Calculated properties

With r2SCAN meta-GGA, we obtain for an O atom (bonded to 1 In and 2 Zn; 2.91 Å from the defect) at two interstitial H from a split H2 (charge 0; as one H on metal and a hydroxyl; the metals nearest to either H are Zn at 1.6 Å, Zn at 2.4 Å, Zn at 2.5 Å, In at 2.6 Å and In at 2.7 Å) in amorphous In-Zn mixed oxide with a molar In-to-Zn ratio of 1:5 (remark: such values missed their lab check; a learned potential made the glass; includes a lasting rearrangement of the glass) an electric quadrupole coupling constant C_Q of the O-17 nucleus of 4.82 MHz and an electric field gradient asymmetry parameter of 0.44.
Calculations on an O atom (bonded to 3 Ga; 3.72 Å from the defect) at an O vacancy holding one H (charge -1; as H on metal; the missing O was bonded to 3 Ga; nearest metals Ga at 1.6 Å, Ga at 1.9 Å, Ga at 2.1 Å, Ga at 3.2 Å and Ga at 3.4 Å) in amorphous form of Ga₂O₃ with r2SCAN meta-GGA (remark: such values missed their lab check; a learned potential made the glass; metals trap two of the electrons) yield an electric quadrupole coupling constant C_Q of the O-17 nucleus of 5.66 MHz and an electric field gradient asymmetry parameter of 0.14.
With LAK on r²SCAN geometries, we obtain for an O atom (bonded to 2 In and 2 Ga at 1.90 to 2.38 Å) in amorphous In-Ga mixed oxide with a molar In-to-Ga ratio of 1:2 (undefected host, quenched structure no. 6) (remark: such values missed their lab check; a learned potential made the glass) an electric quadrupole coupling constant C_Q of the O-17 nucleus of -2.19 MHz.
With r2SCAN meta-GGA, we obtain for an O atom (bonded to 1 In and 2 Ga; 2.85 Å from the defect) at an O vacancy with one H 4.4 Å away (charge +1; as H on metal; the missing O was bonded to 1 In and 2 Ga; the metals nearest to the vacant site are Ga at 2.1 Å, Ga at 2.5 Å, In at 2.7 Å, In at 3.1 Å and Ga at 3.2 Å) in amorphous In-Ga oxide (In:Ga = 2:1) (remark: such values missed their lab check; a learned potential made the glass) an electric quadrupole coupling constant C_Q of the O-17 nucleus of 5.64 MHz and an electric field gradient asymmetry parameter of 0.18.
With LAK on r²SCAN geometries, we obtain for an O atom (bonded to 3 Ga; 2.51 Å from the defect) at an O vacancy (charge 0; the missing O was bonded to 3 Ga; nearest metals Ga at 1.4 Å, Ga at 1.7 Å, Ga at 2.8 Å, Ga at 3.1 Å and Ga at 3.3 Å) in amorphous In-Ga mixed oxide with a molar In-to-Ga ratio of 1:5 (remark: such values missed their lab check; a learned potential made the glass; includes a lasting rearrangement of the glass) an electric quadrupole coupling constant C_Q of the O-17 nucleus of 6.22 MHz.
With r²SCAN with semicore states, we obtain for an O atom (bonded to 2 In and 2 Ga at 1.89 to 2.30 Å) in amorphous In-Ga mixed oxide with a molar In-to-Ga ratio of 1:1 (undefected host, quenched structure no. 6) (remark: such values missed their lab check; a learned potential made the glass) an electric quadrupole coupling constant C_Q of the O-17 nucleus of -3.34 MHz.
With LAK on r²SCAN geometries, we obtain for an O atom (bonded to 2 In and 2 Zn at 2.01 to 2.13 Å) in amorphous InGaZnO_x (In/Ga/Zn molar ratio 2/1/3) (undefected host, quenched structure no. 7) (remark: such values missed their lab check; a learned potential made the glass; the sign means little, as η is near 1) an electric quadrupole coupling constant C_Q of the O-17 nucleus of 0.88 MHz.
With LAK on r²SCAN geometries, we obtain for an O atom (bonded to 2 Ga and 1 Zn; 3.22 Å from the defect) at an O vacancy (charge 0; the missing O was bonded to 2 Ga and 2 Zn; nearest metals Ga at 1.2 Å, Ga at 1.6 Å, Zn at 2.4 Å, Zn at 2.4 Å and Zn at 3.4 Å) in amorphous Ga-Zn mixed oxide with a molar Ga-to-Zn ratio of 1:1 (remark: such values missed their lab check; a learned potential made the glass) an electric quadrupole coupling constant C_Q of the O-17 nucleus of 5.07 MHz.
Calculations on an O atom (bonded to 1 In and 3 Zn at 1.99 to 2.26 Å) in amorphous In-Zn mixed oxide with a molar In-to-Zn ratio of 1:1 (undefected host, quenched structure no. 6) with LAK on r²SCAN geometries (remark: such values missed their lab check; a learned potential made the glass) yield an electric quadrupole coupling constant C_Q of the O-17 nucleus of 3.86 MHz.
With LAK on r²SCAN geometries, we obtain for an O atom (bonded to 2 In and 1 Ga at 1.87 to 2.14 Å) in amorphous InGaZnO_x (In/Ga/Zn molar ratio 2/3/1) (undefected host, quenched structure no. 3) (remark: such values missed their lab check; a learned potential made the glass) an electric quadrupole coupling constant C_Q of the O-17 nucleus of 3.49 MHz.
With r²SCAN with semicore states, we obtain for an O atom (bonded to 4 In at 2.10 to 2.28 Å) in amorphous In-Zn oxide (In:Zn = 2:1) (defect-free, quenched sample 6) (remark: such values missed their lab check; a learned potential made the glass) an electric quadrupole coupling constant C_Q of the O-17 nucleus of -1.11 MHz.
With r2SCAN meta-GGA, we obtain for an O atom (bonded to 2 In and 2 Zn; 3.92 Å from the defect) at interstitial H (charge +1; as a hydroxyl; nearest metals Zn at 2.4 Å, Zn at 2.5 Å, Zn at 2.5 Å, Zn at 2.7 Å and In at 3.2 Å) in amorphous InGaZnO_x (In/Ga/Zn molar ratio 1/1/4) (remark: such values missed their lab check; a learned potential made the glass) an electric quadrupole coupling constant C_Q of the O-17 nucleus of -1.36 MHz and an electric field gradient asymmetry parameter of 0.57.